Calculated properties

formula, space group, case, theory, remark, result
AlAgCu2, "P-3m1, No. 164", -, DFT-PBEsol, -, elastic stiffness c33 235.9 GPa; elastic stiffness c44 46.07 GPa; directionally averaged resistivity–mean free path product 9.497 10⁻¹⁶ Ω m²; ρλ figure of merit for basal-plane transport 8.696 10⁻¹⁶ Ω m²; ρλ along the c-axis 11.64 10⁻¹⁶ Ω m²; Poisson's ratio from the Hill-averaged bulk and shear moduli 0.346
CaMgB8, "Pmn21, No. 31", "-1.5% biaxial strain in the (001) plane, other dimensions held", DFT-PBE, -, mean NN distance 1.857 Å; shortest center-to-vertex distance in the B coordination polyhedron 1.663 Å; longest B–X distance (X = first-shell neighbor) 1.863 Å
RuCoCdAl, "P4mm, No. 99", -, TPSS, doubtful: it includes the strain energy of another functional's geometry, formation energy -0.1 eV per atom
MoNiGeSi, "P21/m, No. 11", -, DFT-PBEsol, doubtful: it includes the strain energy of another functional's geometry, formation energy -0.3 eV per atom
Mn2AuGa, "P4/mmm, No. 123", -, MACE-MPA-0 (machine-learned potential), -, volume 15 Å³ per atom
Cd3N, "P6322, No. 182", -, DFT-PBE, -, D(E) averaged from about 0.2 eV below to about 0.2 eV above EF 0.337 states/eV per atom
Re3S5Se, -, "isolated sheet, on the lattice of W3S5Se", DFT-PBEsol, -, D(E) averaged from about 0.2 eV below to about 0.2 eV above EF 0.265 states/eV per atom
LaYAl2O6, "R32, No. 155", -0.75% biaxial strain in the (10-10) plane, DFT-PBE, -, energy difference ΔE with respect to the unstrained lattice 1.402 meV/atom; mean biaxial stress (tension positive) -2.890 GPa
ordered W3Ga0.5Al0.5, "Pm-3, No. 200", -, DFT (r2SCAN), -, D(E) averaged from about 0.2 eV below to about 0.2 eV above EF 0.377 states/eV per atom
Pb2ZrSnO6, "Amm2, No. 38", -1% biaxial strain in the (100) plane, DFT (r2SCAN), -, lattice parameter a 8.257 Å; b-axis lattice constant 5.797 Å; lattice constant c 5.879 Å; ρ_calc 8.501 g/cm3; mean NN distance 2.102 Å; shortest center-to-vertex distance in the O coordination polyhedron 2.007 Å
Fe2Co3Ag3, "P4mm, No. 99", -, EAM (force field), -, lowest optical phonon frequency at Γ (imaginary shown as negative) 107.1 cm^-1
YSc2GaN4, C2/m, -, DFT-PBEsol, -, hole effective mass mh* harmonically averaged over directions 0.428 m₀
YSc2Ga2N5, R-3m, -, DFT-PBEsol, -, hole effective mass mh* harmonically averaged over directions 0.621 m₀
Hf2TiCrN4, "P2/m, No. 10", -1.5% biaxial strain in the (100) plane, DFT-PBEsol, -, net magnetization 0.1 μB per atom
K4HI3, "P4/mmm, No. 123", -, SevenNet-0 (machine-learned potential), -, lowest optical phonon frequency at Γ (imaginary shown as negative) -215.6 cm^-1
CoPtNi, "Imm2, No. 44", -0.75% uniaxial strain along [100], vdW-DF-cx, -, D(E) averaged from about 0.2 eV below to about 0.2 eV above EF 0.945 states/eV per atom; mean Fermi velocity ⟨vF⟩ 3.261 10⁵ m/s; spin polarization ratio near the Fermi energy -59.98 %; largest on-site spin moment 1.792 Bohr magnetons